Calculated properties

According to r2SCAN+rVV10, wurtzite AlN with Y on 8.33% of the cation sites ((0001) film at +1% biaxial strain, one quasi-random Al44Y4N48 cell) has a calculated density of 3.472 g/cm3, an effective IR-active phonon frequency for E ⊥ c of 622 cm-1 and an effective polar phonon frequency along the c axis of 555 cm-1.

According to r2SCAN+rVV10, Al₀.₇₅Sc₀.₂₅N (wurtzite), Si content 6.25% of cation sites, compensating cation vacancies 2.08% of cation sites (stress-free, one quasi-random Al32Sc12Si3N48 cell) has a calculated density of 3.349 g/cm3, an effective IR-active phonon frequency for E ⊥ c of 617 cm-1 and an effective polar phonon frequency along the c axis of 511 cm-1.

According to r2SCAN+rVV10, polar orthorhombic (Pca21) HfO2 with Cd on 3.12% of the cation sites and compensating vacancies on 1.56% of the O sites (stress-free, one quasi-random Hf31CdO63 cell) has a calculated density of 10.391 g/cm3 and an effective IR-active phonon frequency of 309 cm-1.

According to r2SCAN+rVV10, monoclinic (P21/c) HfO2 with Al on 18.8% of the cation sites and compensating vacancies on 4.69% of the O sites (stress-free, one quasi-random Hf26Al6O61 cell) has a calculated density of 9.024 g/cm3 and an effective IR-active phonon frequency of 346 cm-1.

At the r2SCAN+rVV10 level, Hf₀.₅Zr₀.₅O₂ (Pca2₁) ((011) film at +3% biaxial strain, one quasi-random Hf16Zr16O64 cell) shows a calculated density of 7.969 g/cm3 and an effective IR-active phonon frequency of 274 cm-1.

At the PBEsol level, Pt randomly substituted for Si in Pt₂Si (diplatinum silicide) (space group I4/mmm) (6.1 per 100 lattice sites, or 18% of the Si sites) (remark: even the perfect host changes shape in PBEsol, so it may not keep this structure; a cell changed shape, which a film might not allow) shows a theoretical density of 15.8 g/cm3 and a (V − V_perfect)/V_perfect at equal number of lattice sites (uncertainty ≥ 0.5 pp) of 2.9 %.

According to r2SCAN+rVV10, polar o-Hf₀.₅Zr₀.₅O₂ with 3.12% of the cations replaced by Sr and 1.56% of the O sites left vacant as compensation ((001) film at -1% biaxial strain, one quasi-random Zr16Hf15SrO63 cell) has a calculated density of 8.151 g/cm3 and an effective IR-active phonon frequency of 313 cm-1.

At the r2SCAN+rVV10 level, polar orthorhombic (Pca21) Hf0.5Zr0.5O2 with Al on 3.12% of the cation sites and F on 1.56% of the anion sites (stress-free, one quasi-random Zr16Hf15AlO63F cell) shows a calculated density of 8.056 g/cm3 and an effective IR-active phonon frequency of 308 cm-1.

At the r2SCAN level, amorphous Ta50N32O18 (remark: not checked against measurements; a learned potential made the glass) shows a density of 13.16 g/cm³ and a rough bulk modulus of 230 GPa.

According to PBEsol, a random distribution of interstitial hydrogen in RhAl (rhodium aluminide) (space group Pm-3m) (11.8 per 100 lattice sites) has a theoretical density of 7.91 g/cm3 and a (V − V_perfect)/V_perfect at equal number of lattice sites (uncertainty ≥ 0.5 pp) of 4.2 %.

According to r2SCAN+rVV10, monoclinic (P21/c) ZrO2 with N on 3.12% of the anion sites and compensating vacancies on 1.56% of the O sites (clamped to the polar phase's (111) plane at -2% biaxial strain, in its own lowest orientation, Zr32O61N2 cell) (remark: the monoclinic phase is strongly distorted) has a calculated density of 5.854 g/cm3 and an effective IR-active phonon frequency of 317 cm-1.

At the r2SCAN+rVV10 level, monoclinic (P21/c) HfO2 with In on 6.25% of the cation sites and compensating vacancies on 1.56% of the O sites (clamped to the polar phase's (111) plane at -2% biaxial strain, in its own lowest orientation, one quasi-random Hf30In2O63 cell) (remark: the monoclinic phase is strongly distorted) shows a calculated density of 9.992 g/cm3 and an effective IR-active phonon frequency of 305 cm-1.

At the r2SCAN+rVV10 level, tetragonal (P42/nmc) ZrO2 with La on 12.5% of the cation sites, Ce on 6.25% of the cation sites and compensating vacancies on 3.12% of the O sites (stress-free, one quasi-random Zr26La4Ce2O62 cell) (remark: the tetragonal cell is distorted, and is tetragonal only on average) shows a calculated density of 6.181 g/cm3 and an effective IR-active phonon frequency of 242 cm-1.

According to rev-vdW-DF2, solid Cu4(C3F5O2)4 (C3F5O2 has SMILES O=C([O-])C(F)(F)C(F)(F)F) (molecular crystal, space group P-1, 2 formula units per primitive cell, an ordered model of a disordered crystal) (remark: the crystal's bond lengths may be wrong, to judge by measurements) has a calculated density of 2.658 g/cm3 and a lowest Γ-point optical phonon wavenumber of 21 cm-1.

At the rev-vdW-DF2 level, solid Ta2(OiPr)8(OMe)2 (molecular crystal, space group P-1, 1 formula unit per primitive cell) shows a calculated density of 1.647 g/cm3 and a lowest Γ-point optical phonon wavenumber of 28 cm-1.

According to r2SCAN+rVV10, Ce-doped tetragonal ZrO₂ (P42/nmc) with 9.38% of the cation sites substituted (stress-free, one quasi-random Zr29Ce3O64 cell) has a calculated density of 6.212 g/cm3 and an effective IR-active phonon frequency of 218 cm-1.